Computed values

Q: What does SevenNet-0 (machine-learned potential) give for a Pb dopant on an In site in InGaAlN3 (space group P63mc, No. 186) (1 in 8)?
A: The substitution energy is 1.77 eV.

Task: estimate the hybrid DFT (HSE06) result for the (110) surface of Ti2FePt (space group P4/mmm) (8.1 Å film).
Answer: work function 4.30 eV